Computed values

## LiGdHg₇Cd₇Te₈Se₈ (space group P1, triclinic)
r²SCAN+rVV10 results
bulk modulus: 41 GPa

## BaPr₂Lu₂O₇ (space group P2₁, monoclinic)
r²SCAN, without spin-orbit coupling, at 300 K results
density-of-states mass of the electrons: 6.21 mₑ
density-of-states mass of the holes: 3.07 mₑ

## TlLaGe2O6 (space group C2/c)
hybrid DFT (HSE06) results
calculated band gap: 4.82 eV

## Fe5Al3 (space group Pmmm)
DFT (r2SCAN) results
net moment: 1.50 μB per atom

## V₂W₇N₁₀ (space group Pmm2, orthorhombic)
DFT (r2SCAN) results
density: 12.34 g/cm³
energy above competing phases: 98 meV/atom
cohesive energy: 6.54 eV/atom
states at Fermi level: 0.30 per eV per atom

## Ta₂Mo₁₆H₃Te₂₄ (space group P1̄, triclinic)
DFT (r2SCAN) results
bulk modulus: 38 GPa

## PdAuRe₂N₄ (space group P6̄m2, hexagonal), rich: N
DFT (r2SCAN) results
surface energy of the lowest termination of the easiest face at the N-rich limit: 1.24 J/m²
work function of the lowest termination of the easiest face at the N-rich limit: 7.42 eV

## LiMgCd₂BeInS₆ (space group P2/m, monoclinic)
r²SCAN+rVV10 results
bulk modulus: 41 GPa

## Sc₇HfV₇O₂₈(CO₄) (space group Fmm2, orthorhombic), (101) surface
DFT (r2SCAN) results
surface energy: 0.85 J/m²

## strontium zinc oxide (space group Pnma, orthorhombic)
DFT (r2SCAN) results
shear modulus: 55 GPa
Young's modulus: 139 GPa

## (100)-oriented Ba₄P₂S surface (space group Cc, monoclinic)
r²SCAN+rVV10 results
remark: may be polar
surface energy: 0.75 J/m²

## SnMo₆Se₈ (space group R3̄, rhombohedral)
DFT (r2SCAN) results
bulk modulus: 63 GPa